Computed values

Calculations on a sheet of Ga2S2Te in R-3m (1 layer) with r²SCAN-L yield a N(E) within ~0.2 eV of EF of 0.233 states/eV per atom. Calculations on monoclinic Al₆Ni₃Co₂Ru(1 0 0) surface in P2/m (film thickness 18.1 Å) with MS-PBEl yield a N(E) within ~0.2 eV of EF of 0.380 states/eV per atom, a spin polarization ratio near the Fermi energy of 14.93 % and a largest single-site spin moment (m_max) of 0.978 Bohr magnetons. With HSE06, we obtain for hexagonal Al₅Ga(112̄0) surface in P6̄m2 (film thickness 8.5 Å) (remark: doubtful) a N(E) within ~0.2 eV of EF of 0.294 states/eV per atom. With HSE06, we obtain for tetragonal Co₂MoTi₃(1 0 1) surface in P4/mmm (film thickness 5.7 Å) a N(E) within ~0.2 eV of EF of 0.620 states/eV per atom. With HISS, we obtain for orthorhombic CoGe(0 0 1) surface in Pnma (film thickness 12.1 Å) a N(E) within ~0.2 eV of EF of 0.320 states/eV per atom. Calculations on monoclinic Ga₂In₃Te₅ in C2/m with r²SCAN-L yield a N(E) within ~0.2 eV of EF of 0.392 states/eV per atom. With HSE12, we obtain for the (10-10) surface of V2W in P63/mmc (12.7 Å film) a N(E) within ~0.2 eV of EF of 0.499 states/eV per atom. With r2SCAN, we obtain for cubic Zn₂AgLa(1 1 0) surface in Fm3̄m (film thickness 12.1 Å) a N(E) within ~0.2 eV of EF of 0.536 states/eV per atom. Calculations on tetragonal CuNi₂Ti(1 1 0) surface in P4/mmm (film thickness 6.4 Å) with r2SCAN yield a N(E) within ~0.2 eV of EF of 0.473 states/eV per atom. Calculations on hexagonal GaSc₄GeC₂(112̄0) surface in P6̄m2 (film thickness 8.2 Å) with r2SCAN (remark: doubtful) yield a N(E) within ~0.2 eV of EF of 0.310 states/eV per atom. With PBEsol, we obtain for a (0001) slab of Au₃Sb₂ (thickness ~8 Å, Ni replacing the outermost Au atoms) a N(E) within ~0.2 eV of EF of 0.711 states/eV per atom. Calculations on tetragonal Al₂Cu₂Co(1 1 0) surface in I4mm (film thickness 8.4 Å) with r²SCAN+rVV10 yield a N(E) within ~0.2 eV of EF of 0.346 states/eV per atom, a spin polarization ratio near the Fermi energy of -18.71 % and a largest single-site spin moment (m_max) of 1.736 Bohr magnetons. With PBEsol, we obtain for the (100) surface of Hf2Sn in I4/mcm (13.6 Å film) (remark: doubtful) a N(E) within ~0.2 eV of EF of 0.621 states/eV per atom. With PBEsol, we obtain for orthorhombic Au₃Pt(1 1 0) surface in Pmmm (film thickness 9.3 Å) a N(E) within ~0.2 eV of EF of 0.443 states/eV per atom. With SOGGA, we obtain for tetragonal SnAg₂BeTe₄ in I4̄2m a N(E) within ~0.2 eV of EF of 0.188 states/eV per atom. Calculations on tetragonal Al₂CuSc₃(1 0 1) surface in P4/mmm (film thickness 12.3 Å) with r2SCAN yield a N(E) within ~0.2 eV of EF of 0.577 states/eV per atom.